Calculated properties

| crystal | case | theory | remark | electronic adsorption energy ΔE_ads, exothermic negative [eV] |
|---|---|---|---|---|
| thiophene adsorbed on dried amorphous SiO2, with strained, exposed Si and 1.4 free OH per nm² | adsorbed without dissociation, 0.69/nm² | RPBE-D3//r²SCAN+rVV10 | the same calculation in r2SCAN+rVV10 missed its lab check; one small patch, and a learned potential made the glass; the surface is metastable, as it has a lower form | -0.61 |